Computed values

compound & space group & case & method & remark & E$_{f}$ [eV per atom] \\
\hline
Hf$_{4}$Cr$_{2}$CN & P-3m1, trigonal & - & PBE & - & -0.43 \\
K6TiMnO7 & Pc & - & PBE+U & - & -2.17 \\
selenium disulfide & C2, monoclinic & C2 ordering, 33% unlike pairs & PET-OMAD-S+D3(BJ) (machine-learned potential) & doubtful: it relaxed to a cell whose proportions differ from the given one's by over 8% & -0.09 \\
AsSc3SeTe5 & Cm & - & PBE+D3(BJ) & - & -0.88 \\
GeSi$_{2}$O$_{6}$ & C2, monoclinic & - & r2SCAN & doubtful: it includes the strain energy of another functional's geometry & -2.61 \\
ordered InSe$_{0.25}$S$_{0.75}$ & P3m1, trigonal & - & PBE+D3(BJ) & - & -0.55 \\
ordered GeS$_{0.125}$Se$_{0.875}$ & Pm, monoclinic & - & revPBE & doubtful: it includes the strain energy of another functional's geometry & -0.18 \\
SnPS$_{3}$ & P2$_{1}$/c, monoclinic & - & PBE & - & -0.35 \\